DFT results

Ag1 Hg1 Li1 S4 Si1 (space group No. 82) by SevenNet-l3i5 (machine-learned potential) -> minimum optical phonon frequency ω_min at the Γ point (imaginary modes negative) 35.42 cm-1
Ca4LaY3Zn4 (space group Cm) by LDA (remark: doubtful: it includes the strain energy of another functional's geometry) -> E_f -0.14 eV/atom
ordered SrNiRuSi1.5Ge0.5 (space group No. 5), (001) biaxial strain, ε = -0.75% by r2SCAN -> distance from ruthenium to the furthest atom in its first coordination sphere 2.414 Å, (001) out-of-plane strain 0.322 %
BeCdSe2 (space group Cm) by r2SCAN -> E_f -0.80 eV/atom